Computed values

Ca₅Ga₂Bi in I4/mcm was studied in r2SCAN, where its highest magnetic moment on any atom equals 0.10 Bohr magnetons, its saturation magnetic polarisation Js equals 0.05 T and its magnitude of the spin polarisation P at the Fermi energy equals 56 %.